Simulation summary

With r2SCAN+rVV10, we obtain for a neutral H interstitial in Pd2CuSn in Pmmm (32-atom cell) a density of electronic states g(E) within roughly 0.4 eV on either side of the Fermi level of 0.423 states/eV per atom. Calculations on Fe3Ni2Cu in C2 with HSE06 yield a computed energy gap of 0.0 eV. Calculations on the neutral La_i defect in LaPt3Al2 in Cmcm (24-atom cell, from the pure elements) with SevenNet-0 (machine-learned potential) yield a defect formation energy of 1.5 eV. With PBEsol+DMFT, we obtain for CoAgCu2 in R3m a highest long-lived on-site d-electron moment in the paramagnetic (PM) phase of 1.355 μB, an instantaneous d-shell moment (maximum over sites) of 1.780 μB and a quasiparticle mass renormalisation of 4.087. Calculations on the (100) surface plane of Ag3Al in C2/m (4.0 Å film) with LDA (remark: doubtful: the cells may differ in a second way, such as a distortion that only some of them made, so their differences needn't come from the stated change) yield a density of electronic states g(E) within roughly 0.2 eV on either side of the Fermi level of 0.303 states/eV per atom. Calculations on Ga4SeS3 in C2/m with HSE06+D3 yield a lattice parameter along the a axis of 16.18 Å, a unit-cell parameter b of 3.637 Å, a unit-cell edge length c of 12.58 Å, a density of 4.106 g/cc, a nearest-neighbor distance averaged over all atoms of 2.345 Å and an interaxial angle β in the conventional cell of 97.48 degrees. With HISS, we obtain for the (001) surface of LaPtGe2 in Cmcm (6.6 Å film) a work function of 3.9 eV. With r2SCAN+SOC, we obtain for Nb4ZnSi in P4/mcc a density of electronic states g(E) within roughly 0.4 eV on either side of the Fermi level of 0.669 states/eV per atom. Calculations on the neutral Rh_Ti defect in TiRhCo4 in F-43m (24-atom cell, from the pure elements) with AM05 (remark: doubtful: it includes the strain energy of another functional's geometry) yield a defect formation energy of 1.8 eV. Calculations on the Ga_Cr defect in L12 CrPt3 (1 in 8) with HSE06 (remark: doubtful: the cells may be in different spin or electronic states, so their differences needn't come from the stated change) yield a density of electronic states g(E) within roughly 0.4 eV on either side of the Fermi level of 0.741 states/eV per atom, a spin polarization near E_F of 35.44 % and a net μ_spin per cell of 20.08 μB. Calculations on the (101) surface plane of LaIn6 in P4/nbm (7.8 Å film) with PBEsol yield a work function of 4.0 eV. With N12, we obtain for the Mo_V defect in VCr3 in P4/mmm (1 in 8) a density of electronic states g(E) within roughly 0.4 eV on either side of the Fermi level of 0.690 states/eV per atom. Calculations on Ga7Al3 in C2/m with r2SCAN+D4 yield an enthalpy of formation of 0.1 eV per atom. Calculations on the (10-10) surface plane of MoNi5 in P-62m (11.3 Å film) with r2SCAN+rVV10 yield a computed energy gap of 0.0 eV. With PBEsol, we obtain for the neutral Sn_Ge defect in GeSi2C2Sn in P63mc (36-atom cell, from the pure elements) a defect formation energy of 1.4 eV. Calculations on the (110) surface of BNbO4 in F-43m (5.4 Å film) with PBEsol yield a surface energy of 2.0 J/m^2. Calculations on Fr2GeAs2 in Ibam with PET-MAD-S 1.6 (machine-learned potential) yield a bulk modulus K of 16 GPa. With GAM, we obtain for the (100) surface of Ag2CuSnSe4 in I-4 (14.7 Å film) (remark: doubtful: it includes the strain energy of another functional's geometry) a surface energy of 0.4 J/m^2. Calculations on the (101) surface plane of Rh4Pt5Zn in P4/mmm (8.1 Å film) with WC yield a density of electronic states g(E) within roughly 0.2 eV on either side of the Fermi level of 1.583 states/eV per atom. Calculations on YCuAl in P-62m with LDA yield a density of electronic states g(E) within roughly 0.4 eV on either side of the Fermi level of 0.565 states/eV per atom. With HSE06, we obtain for a (100) film of Ba2SrS3 (about 11 Å thick ({110} on the underlying cubic axes), with Pb for the outermost Ba) a computed energy gap of 1.6 eV. With r2SCAN+rVV10, we obtain for the O_Cl defect (next to 1 Mg and 2 Mn) in a sheet of Mg2MnCl6 (1 in 18) a ΔE_sub of 0.5 eV. With SevenNet-l3i5 (machine-learned potential), we obtain for the (010) surface of CuVO3 in Cm (11.0 Å film) a surface energy of 0.6 J/m^2. With r²SCAN, we obtain for the Br_S defect (site 1 of 6) in Zn4S3Se in Cm (1 in 12) a ΔE_sub of 2.3 eV.